[DFT-r2SCAN] NbWCo4 [P-6m2, No. 187]: electronic DOS in a window of about ±0.4 eV centered on the Fermi energy = 1.411 states/eV per atom
[DFT (LDA)] V5B2Si T2 phase, -1.6% (100) biaxial strain: electronic DOS in a window of about ±0.4 eV centered on the Fermi energy = 0.486 states/eV per atom
[rSCAN] Ge7SiC8 [P3m1]: electronic DOS in a window of about ±0.4 eV centered on the Fermi energy = 0.157 states/eV per atom
[DFT-PBE] La4Sb3 [I-43d] (remark: doubtful): electronic DOS in a window of about ±0.4 eV centered on the Fermi energy = 0.957 states/eV per atom
[DFT-r2SCAN] Zn2SeTe [P2/m, No. 10], fixed Mn2SeTe cell (remark: doubtful): electronic DOS in a window of about ±0.4 eV centered on the Fermi energy = 0.286 states/eV per atom
[LAK] Hf3NbFe8 [P3m1, No. 156], [0001] axis strained uniaxially by -0.8%: electronic DOS in a window of about ±0.4 eV centered on the Fermi energy = 0.522 states/eV per atom, spin polarization ratio near the Fermi energy = 17.48 %, maximum local spin moment = 2.609 μB
[optB88-vdW] CaPb2 [P63/mmc, No. 194], fixed CaIn2 cell: electronic DOS in a window of about ±0.4 eV centered on the Fermi energy = 0.460 states/eV per atom, highest Gamma-point phonon wavenumber of the calculated cell = 171.5 cm-1
[PBE+D3(BJ)] W3SnS5Se3 [P3m1, No. 156], [11-20] axis strained uniaxially by -3%: electronic DOS in a window of about ±0.4 eV centered on the Fermi energy = 0.178 states/eV per atom, E_strained − E_unstrained = 8.942 meV per atom, σ_uniaxial (tensile > 0) = -4.835 GPa
[r²SCAN+D3(BJ)-ATM] CdTe5 [Pmna, No. 53], [010] axis strained uniaxially by +0.5%: electronic DOS in a window of about ±0.4 eV centered on the Fermi energy = 0.481 states/eV per atom
[DFT-PBE] Cu4SnSiO8 [P2/m], +3% biaxial strain in the (001) plane, other dimensions held (remark: doubtful: the average over energy may be far from the value at the Fermi level itself, and can even change the other way): electronic DOS in a window of about ±0.4 eV centered on the Fermi energy = 0.576 states/eV per atom
[DFT-r2SCAN] W5Mo2N7 [P-6m2, No. 187], [0001] axis strained uniaxially by +1%: electronic DOS in a window of about ±0.4 eV centered on the Fermi energy = 0.516 states/eV per atom, E_strained − E_unstrained = 1.486 meV per atom, σ_uniaxial (tensile > 0) = 4.790 GPa
[DFT-r2SCAN] Au10CdSn [C2], +1.5% biaxial strain in the (001) plane: electronic DOS in a window of about ±0.4 eV centered on the Fermi energy = 0.266 states/eV per atom
[DFT-PBEsol] Mo2TiN3 [P2/m, No. 10]: electronic DOS in a window of about ±0.4 eV centered on the Fermi energy = 0.618 states/eV per atom
[LDA (VWN)] Ti3C2Sn MAX phase [P63/mmc]: electronic DOS in a window of about ±0.4 eV centered on the Fermi energy = 0.345 states/eV per atom
[optB88-vdW] HfW4NbC6 [P3m1], on the lattice of HfTa4NbC6: electronic DOS in a window of about ±0.4 eV centered on the Fermi energy = 0.461 states/eV per atom
[vdW-DF-cx] TiHf2NbO8 [P2, No. 3] (remark: doubtful: the average over energy may be far from the value at the Fermi level itself, and can even change the other way): electronic DOS in a window of about ±0.4 eV centered on the Fermi energy = 0.332 states/eV per atom, spin polarization ratio near the Fermi energy = 50.53 %
[DFT (LDA)] Sn2Si4C5Ge [Pm, No. 6]: electronic DOS in a window of about ±0.4 eV centered on the Fermi energy = 0.084 states/eV per atom
[DFT-r2SCAN] Co3Ni4Ge4 [P3m1, No. 156]: electronic DOS in a window of about ±0.4 eV centered on the Fermi energy = 0.809 states/eV per atom
[DFT-PBEsol] Nb4C3Hf [P63/mmc, No. 194], -1.5% (0001) biaxial strain: electronic DOS in a window of about ±0.4 eV centered on the Fermi energy = 0.540 states/eV per atom, E_strained − E_unstrained = 10.14 meV per atom, average in-plane normal stress (+ tensile, − compressive) = -7.819 GPa
[DFT (LDA)] NiAuAg6In4 [Cm, No. 8]: electronic DOS in a window of about ±0.4 eV centered on the Fermi energy = 0.361 states/eV per atom
[SCAN] LiAlTaP3 [Ama2, No. 40] (remark: doubtful: the average over energy may be far from the value at the Fermi level itself, and can even change the other way): electronic DOS in a window of about ±0.4 eV centered on the Fermi energy = 0.261 states/eV per atom
[rVV10] SnMo3Te8 [Pm, No. 6]: electronic DOS in a window of about ±0.4 eV centered on the Fermi energy = 0.530 states/eV per atom
[PBE+D3(BJ)] W2MoReS8 [Pmm2, No. 25]: electronic DOS in a window of about ±0.4 eV centered on the Fermi energy = 0.231 states/eV per atom
[DFT (LDA)] TiMn2 [P63/mmc, No. 194], +2% (0001) biaxial strain: electronic DOS in a window of about ±0.4 eV centered on the Fermi energy = 1.335 states/eV per atom